First-principles data

We ran r2SCAN on Ba₇Rh(BO₃)₆ [R3̄] and found that its enthalpy of formation is -2.8 eV atom⁻¹. When Sc₄Co₃Au [P4/mmm] is calculated with r2SCAN, the shear modulus G is 60.3 GPa, the E is 152 GPa, the Poisson's ratio is 0.26, the theoretical density is 6.88 g/cm3, the incompressibility K is 104 GPa and the universal anisotropy index A^U is 0.02. We ran r2SCAN on CoNi₃Si₈ [Pm3̄m] and found that its electric field gradient Vzz at Co is 0.00 ×10²¹ V/m², its electric field gradient Vzz at Ni is 0.02 ×10²¹ V/m², its electric field gradient Vzz at Si is -1.11 ×10²¹ V/m² and its η of the EFG at Si is 0.00. When SrYb(CN2)Cl2 [Cm] is calculated with r2SCAN, the N 2p electron count per atom (filled states) is 4.0, the barycentre of the filled part of the N 2p band referenced to the valence band edge Ev is -6.45 eV, the Cl 3p electron count per atom (filled states) is 5.6 and the barycentre of the filled part of the Cl 3p band referenced to the valence band edge Ev is -6.29 eV. When CsNaGe2Br6 [C2/c] is calculated with r2SCAN+rVV10, the electric field gradient Vzz at Cs is 7.42 ×10²¹ V/m², the η of the EFG at Cs is 0.27, the Cs quadrupolar coupling constant CQ (absolute value) is 0.616 MHz, the frequency of the uppermost Cs NQR line is 0.131 MHz, the electric field gradient Vzz at Na is -0.96 ×10²¹ V/m² and the η of the EFG at Na is 0.41. When Y₆PtCu₅ [Cmmm] is calculated with r2SCAN, the electronic density of states at the Fermi level N(EF) is 0.56 per eV per atom. We ran r2SCAN on SrZrNi₂As₂ [P6₃/mmc] and found that its intensity reflection coefficient at 450 nm is 35 %, its intensity reflection coefficient at 550 nm is 41 %, its intensity reflection coefficient at 633 nm is 44 % and its intensity reflection coefficient at 650 nm is 45 %. When V₅Te₈ [P3̄m1] is calculated with r2SCAN+rVV10, the Fermi-level DOS projected onto V 3d orbitals (per eV per V atom) is 1.34, the Fermi-level DOS projected onto Te 5s orbitals (per eV per Te atom) is 0.012 and the Fermi-level DOS projected onto Te 5p orbitals (per eV per Te atom) is 0.23. When Ca2LaCu2Zn2Si4 [Immm] is calculated with r2SCAN, the ε2^inter(3 eV) is 16 and the ε2^inter(5 eV) is 7.5. When W₃Fe [Cmmm] is calculated with r2SCAN, the intensity reflection coefficient at 450 nm is 54 %, the intensity reflection coefficient at 550 nm is 57 %, the intensity reflection coefficient at 633 nm is 58 % and the intensity reflection coefficient at 650 nm is 58 %. When Rb₂MoCl₆ [R3̄m] is calculated with HSE06, the calculated smallest direct band-gap energy Eg,dir is 1.63 eV. When Nb₂Co₂AlSb [I4̄2d] is calculated with r2SCAN, the average volume per atom is 16 Å³ per atom.